GGA-PBEsol run on zincblende SnC, B substituting for C, 12.5% B (remark: doubtful) finished: computed max. energy gap near E_F = 0.440 eV
r2SCANh run on monoclinic SnSi7C8 (Cm) finished: computed max. energy gap near E_F = 2.573 eV, computed gap between the highest occupied and lowest unoccupied levels = 2.573 eV
HSE06@PBE run on rhombohedral InAlSb2 (R3m), As substituting for Sb (next to 3 Al and 1 In), 1 in 14 finished: computed max. energy gap near E_F = 0.811 eV, computed gap between the highest occupied and lowest unoccupied levels = 0.811 eV
GGA-PBE run on MgCd4Se5 (Cm), neutral Se vacancy (site 1 of 5), 30-atom cell finished: computed max. energy gap near E_F = 0.975 eV, computed gap between the highest occupied and lowest unoccupied levels = 0.975 eV
LAK run on MoS2, freestanding sheet finished: computed max. energy gap near E_F = 1.734 eV, computed gap between the highest occupied and lowest unoccupied levels = 1.734 eV
HSE06@PBE run on Rb2SnF6 (P-3) finished: computed max. energy gap near E_F = 7.594 eV, computed gap between the highest occupied and lowest unoccupied levels = 7.594 eV
PBE0 run on rutile NiF2 (P42/mnm), O substituting for F, under -0.8% of biaxial strain in the (001) plane, 1 in 16 (remark: doubtful) finished: computed max. energy gap near E_F = 3.296 eV [measured: undoped NiF2 (P42/mnm): band gap = 9.0 eV]
GGA-PBE run on monoclinic Al5PAs2Sb2 (Cm), neutral Sb-on-Al antisite defect (next to 3 As and 1 Sb), 30-atom cell finished: computed max. energy gap near E_F = 0.313 eV, computed gap between the highest occupied and lowest unoccupied levels = 0.250 eV